First-principles data

Sc3Ni3Li2ZnAl3 (Imm2)
functional: r2SCAN
volume: 15 Å^3/atom

antimony phosphide (R3m, rhombohedral)
functional: r2SCAN+D3(BJ)
unit-cell parameter a: 3.921 angstrom
c-axis length: 10.38 angstrom
ρ: 5.506 g cm⁻³
mean nearest-neighbor separation: 2.626 angstrom
average layer spacing d_avg: 3.459 angstrom

orthorhombic cadmium diphosphide
functional: HSE06
calculated largest energy gap near the Fermi level: 2.128 eV
calculated energy gap between occupied and unoccupied states: 2.128 eV
experimental value: CdP2 (phase not stated): band gap 2.02 eV

HfMo2Ga2, film, in (100) orientation,, film thickness ~10 Å, plane indexed on the ordered lattice
functional: HSE06
E_vac − E_F: 4.2 eV

In5P2Sb3, film, in (010) orientation,, roughly 9 angstroms thick, using the ordered phase's crystallographic axes, outermost indium atoms replaced by gallium
functional: HSE06
calculated band-gap energy: 0.0 eV

W2CrTeO12 (P1, triclinic)
functional: HSE06
unit-cell parameter a: 5.136 angstrom
unit-cell edge length b: 5.285 angstrom
c-axis length: 7.341 angstrom

ZrNb2N3 (R32, rhombohedral), neutral Nb_Zr center, supercell size: 48 atoms, reference: pure elements
functional: PBEsol
E_form: 1.1 eV

EuGa4 (I4/mmm), neutral Ga-on-Eu antisite, 25-atom cell
functional: PBEsol
remark: doubtful
DOS within ~0.4 eV of E_F: 0.804 states/eV per atom

Cu2CdSiS2Te2 (C2, monoclinic), Bi_Te center, 1 out of 8
functional: r2SCAN
unit-cell parameter a: 12.33 angstrom
unit-cell edge length b: 5.799 angstrom
c-axis length: 5.813 angstrom
average distance from the impurity site to the 4 nearest atoms: 2.704 angstrom
relative change in volume per atom: 0.496 %

CaGaSn (P63/mmc, hexagonal)
functional: r2SCAN
unit-cell parameter a: 4.469 angstrom
c-axis length: 17.79 angstrom

Cu2SnCl6, neutral V_Cu center in a sheet, calculated in a cell of 36 atoms
functional: r2SCAN+D3(BJ)-ATM
calculated largest energy gap near the Fermi level: 1.104 eV
calculated energy gap between occupied and unoccupied states: 0.000 eV

TiRuIrAl (F-43m, cubic), (110) slab, 8.5 Å thick
functional: r2SCAN
mean nearest-neighbor separation: 2.562 angstrom
vertical distance between the film's topmost and bottommost nuclei: 6.633 angstrom
separation of the closest pair of atoms: 2.500 angstrom

BaSr2AlO (P4/mmm, tetragonal)
functional: LDA
remark: doubtful: the cell and its end members may not have kept one structure
excess enthalpy over a mechanical mixture of Pm-3m Ba3AlO and Pm-3m Sr3AlO: 5.373 meV/atom

NiAgCu5 (I4mm, tetragonal), neutral Cu_Ag center, calculated in a cell of 35 atoms
functional: r2SCAN+SOC
DOS within ~0.4 eV of E_F: 0.522 states/eV per atom

Fe2PdNi (I4/mmm), (100) surface, 5.4 Å film
functional: HSEsol
remark: doubtful: it includes the strain energy of another functional's geometry
surface energy: 2.1 J/m²

La2BiTe (I41/amd, tetragonal), (110) slab, 9.2 Å thick
functional: LDA
E_vac − E_F: 3.4 eV

Y2MnS4 (Cmc21, orthorhombic), As_S center (site 4 of 4), 1 out of 16
functional: r2SCAN+rVV10
remark: not the ground state; doubtful: it includes the strain energy of another functional's geometry
ΔE_sub: 2.9 eV

CdHg4Te5 (Imm2, orthorhombic), (100) slab, 9.2 Å thick
functional: HISS
remark: doubtful: the cells may differ in a second way, such as a distortion that only some of them made, so their differences needn't come from the stated change
ionisation energy: 5.7 eV

Pd5Sn2 (Ibam, orthorhombic), (010) slab, 12.5 Å thick
functional: HISS
calculated band-gap energy: 0.0 eV

AgCu7 (Cmmm, orthorhombic), neutral C_i center, in the copper-rich limit, using a cell of 32 atoms
functional: PET-MAD-S 1.6 (machine-learned potential)
E_form: 2.1 eV

Sc3Ir2In3, film, in (10-10) orientation,, roughly 13 angstroms thick, using the ordered phase's crystallographic axes, outermost scandium atoms replaced by magnesium
functional: r2SCAN
DOS within ~0.2 eV of E_F: 0.600 states/eV per atom

Y4Cu4O4Se3S (I4mm, tetragonal)
functional: HSE06
ρ: 6.046 g cm⁻³
mean nearest-neighbor separation: 2.336 angstrom
unit-cell parameter a: 5.462 angstrom
c-axis length: 17.36 angstrom
average distance d_avg from Se to the 4 nearest atoms: 2.520 angstrom
average distance d_avg from S to the 4 nearest atoms: 2.404 angstrom

RuCo2Cu (I-4m2, tetragonal), neutral Ru_Cu center, supercell size: 36 atoms, reference: pure elements
functional: PET-OMat-S (machine-learned potential)
E_form: -0.3 eV

As3Se2SCl3 (R3, rhombohedral)
functional: TASK
calculated band-gap energy: 1.7 eV

Rh2Sn3Pb (Fmm2, orthorhombic)
functional: r2SCAN
ρ: 10.48 g cm⁻³
mean nearest-neighbor separation: 2.806 angstrom
average distance d_avg from Sn to the 15 nearest atoms: 3.265 angstrom
average distance d_avg from Pb to the 15 nearest atoms: 3.273 angstrom

BaTi4S8 (R-3m, rhombohedral), neutral Ba_i center, calculated in a cell of 26 atoms
functional: PBEsol
DOS within ~0.4 eV of E_F: 0.530 states/eV per atom

CaAu7 (Fm-3m), neutral Au interstitial, 32-atom cell, Ca-rich
functional: optB88-vdW
remark: doubtful: it includes the strain energy of another functional's geometry
E_form: 3.5 eV

In6Ga2As5Sb3 (Pm), Si substituting for As (site 3 of 5), 1 in 10
functional: OFR2
remark: doubtful: it includes the strain energy of another functional's geometry
ΔE_sub: 1.2 eV

RbSnCl2I (P21/m, monoclinic), (110) slab, 9.2 Å thick
functional: r2SCAN+D3(BJ)-ATM
CBM depth below vacuum: 2.8 eV

Au5Sn (R32), Sb substituting for Au (next to 9 Au and 3 Sn), 1 in 20
functional: PET-MAD-S 1.6 (machine-learned potential)
ΔE_sub: 0.6 eV

Zr8ZnN4 (P-1), neutral Zr vacancy (site 1 of 2), 26-atom cell, from the pure elements
functional: HSE06
remark: doubtful: it includes the strain energy of another functional's geometry
E_form: 3.6 eV

In3Ga3As5Sb (Pmm2, orthorhombic), Bi_Sb center, 1 out of 4
functional: HISS
remark: doubtful
calculated largest energy gap near the Fermi level: 0.421 eV
calculated energy gap between occupied and unoccupied states: 0.421 eV